compound, symmetry, system, method, remark, result
SrCo2P2, I4/mmm, +0.8% uniaxial strain parallel to [001], PBE, -, average DOS within approximately ±0.2 eV of the Fermi level 0.713 states/eV per atom; degree of spin polarisation around E_F 33.19 %; largest local spin magnetic moment μ_spin 0.315 μB
WSi3C4, P3m1, -, optB88-vdW, -, average DOS within approximately ±0.2 eV of the Fermi level 0.293 states/eV per atom
KLaZrNbO6, F-43m, at 10 GPa, PBE, -, average DOS within approximately ±0.2 eV of the Fermi level 0.244 states/eV per atom
SrZn2Sb2, P-3m1, +1.5% uniaxial strain parallel to [11-20], RPBE, doubtful, average DOS within approximately ±0.2 eV of the Fermi level 0.040 states/eV per atom